monoclinic ScTi₂N₃ (scandium titanium nitride) (C2/m), (131) surface
functional: DFT-r2SCAN
work function φ: 2.45 eV

Cu3Ga2Al2 (P4/mmm), (102) surface
functional: DFT-r2SCAN
work function φ: 4.42 eV

K3Y4Te8 (R-3m), (0001) surface
functional: r²SCAN+rVV10
work function φ: 6.42 eV

hexagonal ScW₂AlB₄ (scandium tungsten aluminum boride) (P6₃/mmc), (101̄6) surface
functional: DFT-r2SCAN
work function φ: 4.31 eV

monoclinic CNb₃Si₃W₂ (C2/m), (001) surface
functional: r²SCAN+rVV10
work function φ: 3.72 eV

trigonal Sc₃HfHgB₇ (scandium hafnium mercury boride) (P3̄), (0001) surface
functional: DFT-r2SCAN
work function φ: 4.29 eV

Ti7O13 (C2/m), (101) surface
functional: DFT-r2SCAN
work function φ: 4.28 eV

Ir2CuB (Cmcm), (130) surface
functional: DFT-r2SCAN
work function φ: 5.23 eV

hexagonal Re-Pt compound Re₃Pt₄ (P6₃/m), (101̄1) surface
functional: DFT-r2SCAN
work function φ: 4.97 eV

cubic Co-Zn compound Co₂Zn₁₁ (I4̄3m), (110) surface
functional: DFT-r2SCAN
work function φ: 4.45 eV

tetragonal Hf-Al compound HfAl₂ (I4₁/amd), (001) surface
functional: DFT-r2SCAN
work function φ: 4.18 eV

NdNiIn (P-62m), (10-10) surface, no spin
functional: DFT-r2SCAN
work function φ: 2.99 eV

hexagonal rhodium monoboride, (101̄1) surface
functional: DFT-r2SCAN
work function φ: 5.24 eV

Co2Rh (C2/m), (20-1) surface
functional: DFT-r2SCAN
work function φ: 4.85 eV

monoclinic Co₂PSi (P2₁/m), (011) surface, no spin
functional: DFT-r2SCAN
work function φ: 5.02 eV

monoclinic Na₈Ta₉N₁₈ (sodium tantalum nitride) (C2/m), (332̄) surface
functional: DFT-r2SCAN
work function φ: 4.51 eV

TaNb2C2 (R-3m), (01-15) surface
functional: DFT-r2SCAN
work function φ: 4.05 eV

ε-Ag3Sn (Pmmn), (021) surface
functional: RPBE
work function φ: 4.15 eV

MoNiB (Pnma), (102) surface, no spin
functional: DFT-r2SCAN
work function φ: 4.42 eV

tetragonal Mn-Ga-Al compound Mn₅Ga₂Al (I4/mmm), (116) surface
functional: DFT-r2SCAN
work function φ: 4.31 eV

cubic Li-Ru-Al compound LiRuAl₂ (Fm3̄m), (110) surface
functional: DFT-PBEsol
work function φ: 4.31 eV

tetragonal cobalt mononitride (CoN) (P4₂/mnm), (101) surface
functional: DFT-r2SCAN
work function φ: 4.81 eV

tetragonal ThPt₅Si (thorium platinum silicide) (P4/mmm), (112) surface
functional: DFT-r2SCAN
work function φ: 4.59 eV

orthorhombic Zr-Ir-Zn compound ZrIrZn (Cmcm), (100) surface
functional: DFT (LDA)
work function φ: 4.41 eV

cubic Y-Pd-Sn compound YPd₂Sn (Fm3̄m), (111) surface
functional: DFT-r2SCAN
work function φ: 4.48 eV

tetragonal ScTi₄C₅ (scandium titanium carbide) (I4/m), (310) surface
functional: DFT-r2SCAN
work function φ: 4.71 eV

Co7Ni2 (P-31m), (10-10) surface
functional: DFT-r2SCAN
work function φ: 4.52 eV

Ta7B2C6 (P-3m1), (10-13) surface
functional: DFT-r2SCAN
work function φ: 3.68 eV

monoclinic N₃O₂Zr₈ (C2/m), (100) surface
functional: DFT-r2SCAN
work function φ: 4.29 eV

orthorhombic Pt-Al compound Pt₂Al (Pnma), (013) surface
functional: DFT-r2SCAN
work function φ: 5.14 eV

rhombohedral COSc₂ (R3̄m), (0001) surface
functional: DFT-r2SCAN
work function φ: 4.13 eV

tetragonal Ta-Nb-Pb compound TaNbPb (P4/nmm), (001) surface
functional: DFT-r2SCAN
work function φ: 4.24 eV